DFT results

formula, case, functional, remark, "Ti 2p3/2 core-level binding energy (CLBE, Fermi-level reference, aligned to one measured peak) [eV]"
bare TiN(100), "surface Ti atom (bonded to 5 N, and to F of the adsorbate; 0.1 Å above the adsorbate-free surface's top heavy atom; one of 2 alike) beside reacted F2 (split into 2 × F (on Ti)), coverage 0.86 per nm²", RPBE ΔSCF on r²SCAN+rVV10 geometries, "its lab check passed, but had no case like this; its calibration, in a metal, may not carry over; other products may be lower", 455.55
bare C54-TiSi2(001), "surface Ti atom (bonded to H and 8 Si; level with the adsorbate-free surface's top heavy atom) beside reacted Ta(NtBu)(NEt2)3 (split into C12H29N3Ta (on Si and Ti) and C4H10N (on Si and Ti)), coverage 0.64 per nm²", RPBE ΔSCF on r²SCAN+rVV10 geometries, "its lab check passed, but had no case like this; the thin slab distorts; the surface is metastable, as it has a lower form; its calibration, in a metal, may not carry over; other products may be lower", 453.80